{"compound": "trigonal Ti₃S₂Se₄", "space_group": "P3̄m1", "method": "RPBE", "calculated band gap Eg [eV]": 0.00}
{"compound": "BN", "system": "freestanding sheet, in-plane strain: +1.5%, biaxial", "method": "non-SCC DFTB+LJ (tight binding)", "strain energy Es [meV/atom]": 13.77, "average in-plane stress (tensile positive) [N/m]": 5.097}
{"compound": "orthorhombic Cu₅ZnP₂BiAs", "space_group": "Amm2", "method": "DFT (PBEsol)", "volume per atom [Å³ per atom]": 15.7}
{"compound": "MnHg2S3", "space_group": "I-4m2", "method": "DFT (PBEsol)", "cell parameter a [Å]": 4.030, "c [Å]": 17.19, "volumetric mass density [g cm⁻³]": 6.569, "⟨dNN⟩ [Å]": 2.442, "shortest center-to-vertex distance in the Mn coordination polyhedron [Å]": 2.351, "first-shell Mn bond distance (max.) [Å]": 2.351}